Calculated properties

| compound | case | method | remark | effective coordination number of europium | d_mean(Eu), bond length [Å] | effective coordination number of hafnium | d_mean(Hf), bond length [Å] | effective coordination number of oxygen | d_mean(O), bond length [Å] |
|---|---|---|---|---|---|---|---|---|---|
| t-HfO2:Eu (P42/nmc) with 12.5% Eu on the cation sublattice and 3.12% charge-compensating V_O on the O sublattice | no applied stress, one SQS realization with cell contents Hf28Eu4O62 | r2SCAN+rVV10 | the tetragonal cell is distorted, and is tetragonal only on average | 7.8 | 2.375 | 6.6 | 2.132 | 3.4 | 2.153 |